Ga on Ti's site in amorphous Ti42Si8N50, mean over sites / RPBE on r²SCAN geometries (remark: not checked against measurements; a learned potential made the glass; sites were chosen for an easy hop of the host's atom) / energy barrier for hopping into an adjacent Ti vacancy 0.54 eV